Calculated properties

## Fm-3m TiN(100) on I4/mmm Sr3Ti2O7(001), fit 2
r2SCAN+rVV10 results
remark: this method failed a lab check: work of separation
work of separation: 0.854 J/m²

## interface of Ge with In0.375Al0.25Ga0.375As0.25P0.75 on Ge(110)
HSE06 with spin–orbit coupling results
hole barrier from the first layer into the second: 1.02 eV
calculated first layer's gap: 0.716 eV
calculated second layer's gap: 2.04 eV

## orthorhombic CrB(010)/rhombohedral Bi2Te3(0001) interface
r2SCAN+rVV10 results
remark: this method failed a lab check: work of separation
work of separation: 2.08 J/m²

## face-centered cubic Pt(110)/B2 NdHg(110) interface, coincidence cell 2
r2SCAN+rVV10 results
work of separation: 4.58 J/m²
shortest distance across: 2.76 Å
contact potential: 2.10 eV

## tetragonal CuAl2(101)/cubic RbI(100) Schottky contact
r2SCAN+rVV10 with HSE06 band edges results
remark: this method failed a lab check: a barrier's change between two metals on one substrate
electron barrier: 2.39 eV
hole barrier: 2.21 eV

## cubic SrPd2(111)/hexagonal MoS2(0001) interface
r2SCAN+rVV10 results
shortest distance across: 2.57 Å
interface dipole: -1.74 eV

## zirconium copper silicide (ZrCuSi2) [P4/nmm], (1 0 2) face
DFT-r2SCAN results
work function: 4.4 eV

## face-centered cubic Ag(110)/tetragonal ScVO4(101) Schottky contact
r2SCAN+rVV10 with HSE06 band edges results
remark: this method failed a lab check: a barrier's change between two metals on one substrate
electron barrier: 0.391 eV
hole barrier: 3.75 eV

## α-Co2Si(100)/cubic Ca3BiN(110) interface
r2SCAN+rVV10 results
shortest distance across: 1.77 Å
interface dipole: 2.46 eV

## P-3m1 Rb2PtC2(10-10) on P-3m1 Ag2BaS2(0001)
r2SCAN+rVV10 with HSE06 band edges results
valence offset (film less substrate): 1.13 eV
conduction offset (film less substrate): 0.633 eV

## MoTeS/WSi2N4 heterobilayer
HSE06 with r2SCAN's spin-orbit shift results
calculated lower sheet's gap: 2.73 eV
calculated upper sheet's gap: 1.49 eV

## In0.4375Ga0.5625As/InP on InP(001)
HSE06 with spin–orbit coupling results
electron barrier from the first layer into the second: 0.303 eV
hole barrier from the first layer into the second: 0.454 eV
calculated first layer's gap: 0.627 eV
calculated second layer's gap: 1.38 eV

## orthorhombic SiS2(110) grown on hexagonal CdSe(10-10)
r2SCAN+rVV10 with HSE06 band edges results
valence offset (film less substrate): -0.853 eV
conduction offset (film less substrate): 1.57 eV

## intermetallic CaPtGa4 [Cmcm]
DFT-r2SCAN results
calculated band gap: 0.0 eV

## orthorhombic WTe2(001)/tetragonal HgCdTe2(100) [zincblende (110)] interface
r2SCAN+rVV10 results
shortest distance across: 3.56 Å
interface dipole: -0.109 eV

## orthorhombic Sb2Se3(100) grown on cubic RuS2(100)
r2SCAN+rVV10 with HSE06 band edges results
valence offset (film less substrate): 0.755 eV
conduction offset (film less substrate): 0.347 eV